Computed values

Compound  Case  Functional  Remark  Result
antiparallel bilayer of Sb2Te3 with its upper layer shifted 1/6 of the cell's long diagonal from AbCaB BaCbA stacking  sites lettered from the bottom, anions in capitals, AbCaB CbAcB is at 1/3  r2SCAN+rVV10  not checked against measurements  energy relative to AbCaB CbAcB stacking 85.71 meV per unit cell; interlayer gap Δz between the interfacial atomic planes 3.611 Å; potential step (top vacuum minus bottom vacuum) 9.1 mV
an antiparallel bilayer of Bi2Se3 in AbCaB BaCbA stacking  sites lettered from the bottom, anions in capitals  DFT (LDA)  not checked against measurements  energy relative to AbCaB CbAcB stacking 133.77 meV per unit cell; interlayer gap Δz between the interfacial atomic planes 3.486 Å